First-principles data

Q: What does vdW-DF-cx give for TiScSr2O6 (No. 225)?
A: The electronic DOS in a window of about ±0.4 eV centered on the Fermi energy is 0.533 states/eV per atom.

Q: What does mBEEF give for a (010) slab of CrNb5 (No. 65) (d_slab = 6.7 Å)?
A: The calculated VBM–CBM gap is 0.00 eV.

Task: estimate the HISS result for a (10-10) slab of Pb2K2Ge2O7 (No. 147) (d_slab = 15.0 Å).
Answer: electron affinity χ 1.84 eV

Q: What does DFT-PBEsol give for a (11-20) slab of NbFrF6 (No. 148) (d_slab = 8.1 Å)?
A: The calculated minimum direct band gap is 5.683 eV.

Task: estimate the r²SCAN+D3(BJ) result for VZrHfS6 (No. 146).
Answer: electronic DOS in a window of about ±0.4 eV centered on the Fermi energy 0.346 states/eV per atom, spin polarisation in the vicinity of the Fermi level 84.53 % and maximum atom-resolved spin moment 1.179 μB

Task: estimate the hybrid DFT (HSE06) result for a (11-20) slab of delafossite CuScO2 (No. 166) (d_slab = 9.6 Å).
Answer: ionization energy 5.04 eV

Task: estimate the DFT (r2SCAN) result for a (100) slab of HfGeS (No. 129) (d_slab = 3.6 Å) (remark: doubtful: it includes the strain energy of another functional's geometry).
Answer: surface energy γ 0.83 J m-2

Task: estimate the hybrid DFT (HSE06) result for Ag2SrTeS (No. 63) (remark: doubtful: the cell and its end members may not have kept one structure).
Answer: formation energy referenced to the I4/mmm phases of SrAg2Te2 and SrAg2S2 9.986 meV atom⁻¹

Task: estimate the TASK result for a neutral Ag vacancy in BaAg2BSe4 (I-42m) (32-atom cell).
Answer: electronic DOS in a window of about ±0.4 eV centered on the Fermi energy 0.355 states/eV per atom

Q: What does PET-OMAD-S (machine-learned potential) give for the (110) surface of Au8Sn (I4/mmm) (12.5 Å film)?
A: The surface energy γ is 1.17 J m-2.

Task: estimate the DFT (r2SCAN) result for a (110) slab of orthorhombic RuB2 (d_slab = 9.7 Å).
Answer: surface energy γ 2.18 J m-2

Task: estimate the DFT-PBEsol result for Sr6Rh2Ag (P-31m).
Answer: lowest Γ-point phonon frequency excluding acoustic modes (imaginary reported as negative) 46.47 cm^-1

Task: estimate the vdW-DF-cx result for KCs2HSe2O8 (No. 12) (remark: doubtful: the cell and its end members may not have kept one structure).
Answer: formation energy referenced to the C2/m phases of Cs3HSe2O8 and K3HSe2O8 3.885 meV atom⁻¹

Q: What does DFT (r2SCAN) give for a neutral Al vacancy (site 1 of 2) in Ga2Al2BAs5 (Cm) (30-atom cell, from the pure elements)?
A: The E_f is 3.94 eV.

Task: estimate the optB88-vdW result for Pt2Hf2S3Se5 (No. 8) (remark: doubtful: it includes the strain energy of another functional's geometry).
Answer: enthalpy of formation -0.91 eV/atom

Task: estimate the DFT (r2SCAN) result for Ga2Mg4N (No. 141).
Answer: electronic DOS in a window of about ±0.4 eV centered on the Fermi energy 0.149 states/eV per atom